DFT results

formula	symmetry	case	theory	remark	result
amorphous In-Ga-Zn oxide (In:Ga:Zn = 4:2:3)	-	O atom (bonded to 3 In and 1 Zn; 3.64 Å from the defect) at an O vacancy holding two H (charge +2; as one H on metal and a hydroxyl; the missing O was bonded to 3 In; nearest metals In at 2.1 Å, In at 2.5 Å, Zn at 2.8 Å, In at 2.9 Å and Zn at 3.4 Å)	r2SCAN meta-GGA	such values missed their lab check; a learned potential made the glass	C_Q (e²qQ/h) of ¹⁷O 1.85 MHz; quadrupolar asymmetry parameter ηQ 0.52
gaseous POCl3	-	name: phosphoryl chloride	PBE0-D3(BJ)//ωB97X-D3(BJ)	not checked against measurements	vertical IE 11.51 eV; adiabatic ionisation potential (AIP) 10.89 eV; adiabatic electron affinity 1.72 eV; E(neutral) − E(anion) at the anion's equilibrium geometry 3.56 eV
sublimation Sn2(NEt2)2(Me)4Cl2(s) → Sn2(NEt2)2(Me)4Cl2(g)	-	molecular crystal, space group C2/c, Z = 4 in the primitive cell	PBE0-D4//rev-vdW-DF2	the same calculation in rev-vdW-DF2 missed its lab check on differences between like compounds	sublimation energy at 0 K without ZPE 129.4 kJ mol⁻¹; sublimation enthalpy at 298 K from the static energy with a −2RT correction 124.4 kJ mol⁻¹; D4 term of the sublimation energy excluding zero-point and thermal effects 120.8 kJ mol⁻¹
amorphous In-Ga-O with In:Ga = 1:2	-	O atom (bonded to 1 In and 2 Ga; 3.90 Å from the defect) at an O vacancy holding one H (charge -1; as H on metal; the missing O was bonded to 2 In and 1 Ga; nearest metals Ga at 1.5 Å, In at 2.0 Å, In at 2.4 Å, Ga at 3.0 Å and Ga at 3.4 Å)	r2SCAN meta-GGA	such values missed their lab check; a learned potential made the glass; metals trap two of the electrons, and in HSE06 such forms are almost never as stable as charge +1	C_Q (e²qQ/h) of ¹⁷O 5.00 MHz; quadrupolar asymmetry parameter ηQ 0.13
the aqueous cleavage of the Hf-O bond of Hf(OH)3-OTi(OH)3 (a cluster model of doped or mixed HfO2) by HF2⁻	-	3 further explicit waters, etchant at 1 mol/L, a path on which the metal first binds the new group	LC-ωPBE-D3(BJ)/SMD//B3LYP-D4	this method missed its lab check; includes the metal's uptake of water; the metal may hold too few waters; forms with a further bridge, which can be much lower, were left out	Gibbs free energy of the fourth transition state (Hf-O bond cleavage) relative to the separated reactants at 25 °C -48.5 kJ mol⁻¹; Gibbs free energy of the product complex relative to the separated reactants at 25 °C -86.6 kJ mol⁻¹
GaInZnO₄	R3m, rhombohedral	substitutional sodium impurity at the gallium site (Na(Ga)), ordered approximant, -2 charged defect, excl. free-carrier scattering, directional avg.	r2SCAN + T-matrix and Boltzmann transport	this method missed its lab check on dopants that give free carriers; the defect's scattering is probably a little low; the real, disordered material conducts heat much less well	defect concentration for a 10% reduction in lattice thermal conductivity at 300 K 6.2e+19 per cm³
Ru	P63/mmc	interstitial P, most stable site, P next to 6 Ru, P taken from PH3 with release of H2	PBEsol on rescaled r2SCAN geometries	not checked against measurements; the small cell strains the interstitial, raising its energy	heat of solution without zero-point correction 3.43 eV; solution energy including r2SCAN zero-point energy 3.29 eV
HCOO adsorbed on the Ni(111) surface	-	-	rev-vdW-DF2	-	shortest O-Ni distance (adsorbate O, surface Ni) 1.94 angstrom; d(O–C) in the adsorbate 1.27 angstrom; d(C–H) in the adsorbate 1.11 angstrom
SiCl₄ adsorbed on Ir(111)-(2×2)-O with 0.25 ML O in fcc hollows	-	coverage 0.98 × 10¹⁴ cm⁻², molecular state	r2SCAN+rVV10	at best metastable, as a reacted form is lower in r2SCAN+rVV10	net Bader charge of the adsorbate 0.07 e; work function change upon adsorption -0.55 eV
disordered RuO₂/Ru(0001) with 3.8 OH nm⁻², a stand-in for ruthenium's native oxide	-	reaction O-H* + SiMe2(NMe2)2 → O-SiMe2(NMe2)* + HNMe2 (SiMe2(NMe2)2 = bis(dimethylamino)dimethylsilane), in-plane cell area 1.57 nm², pressure of the gas 10 Pa	transition-state theory on r2SCAN+rVV10	this method missed its lab check on sticking probabilities; a higher saddle may lie on the way; includes a change of the surface's moments; includes a rearrangement of the surface; its electronic state is in doubt; one patch of a glass that a learned potential made; with estimated vibrations	log10 of the net rate per site in s⁻¹ at 150 °C, ignoring competing reactions 4.3; log10 of the net rate per site in s⁻¹ at 250 °C, ignoring competing reactions 4.3; log10 of the net rate per site in s⁻¹ at 350 °C, ignoring competing reactions 4.2; log10 of the net rate per site in s⁻¹ at 450 °C, ignoring competing reactions 4.1
O–Cu pair (neutral atoms, isolated)	-	lowest-energy state found, with respect to the isolated atoms	scalar-relativistic MP2	not checked against measurements; less sure, as one determinant describes the pair poorly	interaction energy at a separation of 1.5 Å -1.330 eV
gaseous tris(tert-butyl)gallium (Ga(tBu)3)	-	C atom (bonded to 3 C and Ga; one of 3 alike), single molecule in vacuum	r2SCAN on r2SCAN+rVV10 geometries	-	Bader atomic charge q(C) in the electronic ground state -0.22 e; Bader charge of C with the core hole (hole charge included) -1.09 e